{"formula": "ordered HfSn₀.₂₅Ge₀.₂₅Si₀.₅O₄", "sg": "P-4m2, no. 115", "xc": "GGA-PBE", "energy of mixing from Hf2SnSiO8 and Hf2GeSiO8 in the I-4m2 structure [meV/atom]": 2.122}